DFT results

Within r²SCAN+rVV10, one CH4 molecule in Si27C18O45H54 supercell representing low-k OSG (SiCOH) with 2 terminal methyls per 3 Si (TS at the bottleneck of a single cell, center 2.17 Å from the nearest atom of the guest-free glass, closest contact d(H···H) = 2.23 Å) (remark: the glass is a bond-switching model) is found to have a 7th highest harmonic normal-mode frequency of the gas species with the glass network fixed of 1330 cm⁻¹, a 8th highest harmonic normal-mode frequency of the gas species with the glass network fixed of 1320 cm⁻¹, a 9th highest harmonic normal-mode frequency of the gas species with the glass network fixed of 1310 cm⁻¹, a 10th highest harmonic normal-mode frequency of the gas species with the glass network fixed of 310 cm⁻¹, a 11th highest harmonic normal-mode frequency of the gas species with the glass network fixed of 260 cm⁻¹ and a 12th highest harmonic normal-mode frequency of the gas species with the glass network fixed of 210 cm⁻¹. Within r²SCAN+rVV10, the band of the Si-Si stretch of Si bonded to three C and Si (mixed with the motion of the slab's own bonds; one mode per cell) at the reacting site after the step SiMe3Cl → SiMe3* + Cl* on p(2×2) buckled-dimer reconstruction of clean Si(100) (cell covering 1.2 square nanometres) (remark: not checked against measurements; this method's intensities are noisy on Si and Ge, and weak ones by twofold or more; the product may have lower forms) is found to have an IR intensity per cell with the field normal to the surface of 0.2 km/mol. Within B2GP-PLYP-D3(BJ)//ωB97X-D3(BJ), the gas-phase dissociative electron attachment e⁻ + Mo(NtBu)H → MoH + NtBu⁻ (remark: not checked against measurements) is found to have a thermochemical threshold Eth(0 K) of 4.08 eV. Within r²SCAN, S_i at the asymmetric 70° GB (10 -6 -4 1)/(8 -6 -2 -9), hcp Ru (site at rank 55 of 76 in descending stability according to a machine-learned interatomic potential, solute atoms per area 0.99 nm⁻²) is found to have a minimum S-Ru distance of 2.29 angstrom, a Bader charge qB of the S impurity of -0.62 e and a Voronoi polyhedron volume of the S impurity of 13.8 Å^3. Within GGA-PBEsol, the band of the antisymmetric Si-N stretch of NH bonded to two Si (mixed with the bend of NH bonded to two Si; motion of the slab's own bonds; 9 modes per cell) on (0001)-oriented β-Si3N4 with 6.0 NH2 and 6.0 NH surface species per nm² (cell covering 1.5 square nanometres) (remark: not checked against measurements; rough, from few k-points) is found to have an infrared intensity per cell, sum of the two in-plane polarizations of 2800 km/mol. Within r²SCAN, substitutional Cl on Ni sites at the (011) twin boundary of MnP-type NiSi (lowest-energy site, one solute atom per 0.66 nm²) is found to have a shortest Cl-Ni distance from the solute of 2.17 angstrom, a shortest Cl-Si distance from the solute of 2.20 angstrom, a Bader charge of the chlorine solute of -0.86 e and a site volume of the Cl solute from Voronoi tessellation of 15.0 Å^3. Within r²SCAN+rVV10, Sn-doped polar orthorhombic Hf0.5Zr0.5O2 (Pca2₁) with Sn on 6.25% of cation sites ((111) film, biaxial strain ε = 0%, one quasi-random cation arrangement in a Hf15Zr15Sn2O64 cell) is found to have an O effective coordination number of 3.4 and an average bond length lav of O of 2.136 angstrom. Within GGA-PBEsol, the band of the bend of NH bonded to three Al (2 modes per cell) at the reacting site after the step N-H* + Hf(NEtMe)4 → N-Hf(NEtMe)3* + HNEtMe on AlN(10-10) fully covered with Al–NH2 and N–H groups (one adsorbate per top-layer Al or N) (cell covering 0.9 square nanometres) (remark: not checked against measurements; the product may have lower forms) is found to have an IR intensity per cell with the field normal to the surface of 0.6 km/mol. Within PBEsol ΔSCF on r²SCAN geometries, an oxygen vacancy in disilicon dinitride oxide (Cmc21) (charge -2, atom: N with 3 Si at 1.67 to 1.77 Å, 2.8 Å from the defect) (remark: such values missed their lab check) is found to have a N 1s core-level shift (CLS) referenced to the ideal bulk crystal of -2.51 eV. Within rev-vdW-DF2, Ti(HBr)(NH)Br2 adsorbed on N/Ti-terminated TiN(100) (remark: some starts fell apart, so it may be short-lived) is found to have a Ti–N bond distance in the adsorbate of 1.80 angstrom and a N–H bond distance in the adsorbate of 1.02 angstrom. Within r²SCAN, an In atom (bonded to 6 O at 2.05 to 2.54 Å) in amorphous In-Ga-O with In:Ga = 1:5 (quenched, defect-free, sample ID 2) (remark: such values missed their lab check, which had only other elements; a learned potential made the glass) is found to have an indium-115 quadrupolar coupling C_Q of -251 MHz and a ηQ of 0.21. Within r²SCAN+rVV10, sphalerite-type AlN with Zn and V occupying 4.17% and 2.08% of the cation sublattice, respectively (zero pressure, one Al45Zn2VN48 SQS) (remark: the same calculation in HSE06 missed its lab check) is found to have a calculated Eg (counting any defect levels) of 0.8 eV.